DFT results

LDA gives WC-type VN in P-6m2 (+1% uniaxial strain along [1-100]) an average electron speed at the Fermi level of 2.522 10⁵ m/s, an E_strain of 1.584 meV atom⁻¹ and a longitudinal stress in uniaxial tension (+) or compression (−) of 6.029 GPa.
LAK predicts that nickelous carbonate (NiCO3) in R-3c (remark: doubtful) has an orientationally averaged effective hole mass (harmonic average) of 3.437 mₑ.
SevenNet-0+D3(BJ) (machine-learned potential) gives Hf2SrBaO6 in P4/mmm an atomic volume of 14.3 Å³ per atom.
PBEsol predicts that Mo2CuCo in P4/mmm (fixed CoCuAl2 cell) (remark: doubtful) has a highest spin moment of any atom of 0.947 Bohr magnetons, a polarization-averaged intraband plasma energy of 5.893 eV and a bare in-plane plasma frequency ωp,ab of 6.363 eV.
PBEsol predicts that ZnMg5O6 in C2/m has a formation enthalpy of -2.59 eV/atom.
HSE06 gives Al2GaPAs2 in P3m1 a theoretical Eg of 1.97 eV.
PBEsol gives Ni3CoSiGe3 in Pm an atomic volume of 12.7 Å³ per atom.
MACE-MPA-0 (machine-learned potential) gives SnTiPb2O6 in Pmm2 an atomic volume of 13.7 Å³ per atom.